Calculated properties

Formula  Space group  Theory  Result
TlSiP  #160  PET-MAD-S 1.6 (machine-learned potential)  G$_{VRH}$ 31.96 GPa; aggregate Young's modulus Y (VRH) 82.24 GPa; C$_{11}$ 105.2 GPa; C$_{12}$ 45.04 GPa; C$_{13}$ 34.74 GPa; C$_{33}$ 140.6 GPa
ordered Hf$_{0.5}$Ti$_{1.5}$C  #6  PET-OMat-S (machine-learned potential)  G$_{VRH}$ 59.98 GPa; aggregate Young's modulus Y (VRH) 156.7 GPa; Poisson's ratio from the Hill-averaged bulk and shear moduli 0.306; polycrystalline longitudinal sound velocity 5.629 km/s; polycrystalline shear wave velocity 2.975 km/s; Θ$_D$ (elastic) 409.5 K
BaCd$_2$Pb$_3$S$_6$  #12  MACE-MPA-0+D3(BJ) (machine-learned potential)  G$_{VRH}$ 21.81 GPa; aggregate Young's modulus Y (VRH) 57.40 GPa; Poisson's ratio from the Hill-averaged bulk and shear moduli 0.316; polycrystalline longitudinal sound velocity 3.525 km/s; polycrystalline shear wave velocity 1.827 km/s; Θ$_D$ (elastic) 208.5 K
MgZr$_2$Ga  #123  PET-MAD-S 1.6 (machine-learned potential)  G$_{VRH}$ 44.08 GPa; aggregate Young's modulus Y (VRH) 112.2 GPa; C$_{11}$ 121.0 GPa; C$_{12}$ 62.57 GPa; C$_{13}$ 60.41 GPa; C$_{33}$ 130.4 GPa
VAl  #11  PET-OMAD-S (machine-learned potential)  G$_{VRH}$ 79.20 GPa; aggregate Young's modulus Y (VRH) 200.3 GPa; Poisson's ratio from the Hill-averaged bulk and shear moduli 0.265; polycrystalline longitudinal sound velocity 7.280 km/s; polycrystalline shear wave velocity 4.120 km/s; Θ$_D$ (elastic) 567.8 K
RbIrSe$_2$  #164  PET-OMat-S (machine-learned potential)  G$_{VRH}$ 30.81 GPa; aggregate Young's modulus Y (VRH) 77.65 GPa; C$_{11}$ 115.8 GPa; C$_{12}$ 34.68 GPa; C$_{13}$ 28.16 GPa; C$_{33}$ 80.87 GPa
ordered Y$_2$GeBr$_{0.5}$Cl$_{1.5}$  #8  rVV10  G$_{VRH}$ 17.43 GPa; aggregate Young's modulus Y (VRH) 44.12 GPa; maximum phonon frequency at Γ (simulation cell) 230.3 cm-1; Y$_2$GeCl$_2$–Y$_2$GeBr$_2$ mixing energy (P$\bar{3}$m1 endmembers as reference) 1.742 meV atom⁻¹; Poisson's ratio from the Hill-averaged bulk and shear moduli 0.266
CuSnP2  I-42d  PET-MAD-S 1.6 (machine-learned potential)  G$_{VRH}$ 19.81 GPa; aggregate Young's modulus Y (VRH) 54.67 GPa; C$_{11}$ 89.96 GPa; C$_{12}$ 70.27 GPa; C$_{13}$ 66.68 GPa; C$_{33}$ 95.72 GPa
GaAlWO$_6$  #163  MACE-MPA-0 (machine-learned potential)  G$_{VRH}$ 87.29 GPa; aggregate Young's modulus Y (VRH) 226.0 GPa; C$_{11}$ 341.3 GPa; C$_{12}$ 144.3 GPa; C$_{13}$ 111.4 GPa; C$_{33}$ 258.7 GPa
MgZr$_3$Ti$_2$  #123  PET-OMat-S (machine-learned potential)  G$_{VRH}$ 28.24 GPa; aggregate Young's modulus Y (VRH) 74.82 GPa; C$_{11}$ 124.7 GPa; C$_{12}$ 45.97 GPa; C$_{13}$ 52.90 GPa; C$_{33}$ 92.43 GPa
ScBiSb$_2$Se$_2$Te$_4$  #6  SevenNet-0+D3(BJ) (machine-learned potential)  G$_{VRH}$ 10.10 GPa; aggregate Young's modulus Y (VRH) 27.72 GPa; maximum phonon frequency at Γ (simulation cell) 189.8 cm-1; ScSb$_3$Se$_2$Te$_4$–ScBi$_3$Se$_2$Te$_4$ mixing energy (Pm endmembers as reference) -1.669 meV atom⁻¹; Poisson's ratio from the Hill-averaged bulk and shear moduli 0.372
LaTa$_2$Ge$_2$  #139  MACE-MPA-0 (machine-learned potential)  G$_{VRH}$ 53.16 GPa; aggregate Young's modulus Y (VRH) 141.5 GPa; C$_{11}$ 180.6 GPa; C$_{12}$ 156.8 GPa; C$_{13}$ 91.64 GPa; C$_{33}$ 218.0 GPa